compound  symmetry  system  theory  result
clean Mo(110)  -  surface Mo atom (bonded to 10 Mo, and to O of the adsorbate; 0.1 Å above the adsorbate-free surface's top heavy atom; one of 2 alike) beside intact adsorbed tBuOH, adsorbate coverage of 0.89 per nm²  r2SCAN on r2SCAN+rVV10 geometries  Bader atomic charge q(Mo) in the electronic ground state 0.10 e; Bader atomic charge q(Mo) in the core-hole final state, hole charge counted -0.32 e
2H-MoS2  P63/mmc  F on S's site next to Se on S's site, 2H polytype, at the measured lattice, charge +1  r2SCAN  Mo Bader charge (one atom, 1.7 Å from the defect center) 1.27 e; mean Bader charge on 2 S atoms at 2.7 Å from the defect centre -0.62 e; partial charge q from Bader analysis of one Mo atom 2.8 Å away from the defect center, the lower in signed value of 2 types there 1.21 e; Bader charge of one Mo atom 2.8 Å from the defect center (higher value of the 2 types at that distance) 1.31 e; mean Bader charge on 2 S atoms at 3.4 Å from the defect centre -0.61 e; partial charge q from Bader analysis of one Mo atom 3.6 Å away from the defect center, the lower in signed value of 2 types there 1.22 e